{"compound": "3C-SiC", "space_group": "F-43m", "system": "N at an interstitial site, 3C polytype, charge +2, spin 1/2, about C2v symmetry, nucleus: C with 1 N at 1.26 Å and 2 Si at 1.89 Å, 1.26 Å from the atom with the most spin", "method": "PBEsol on HSE06 geometries", "¹³C isotropic hyperfine parameter a_iso [MHz]": -14.6, "¹³C anisotropic hyperfine parameter b (A∥ = a + 2b) [MHz]": 19.2, "local spin population from Voronoi analysis [electrons]": 0.162}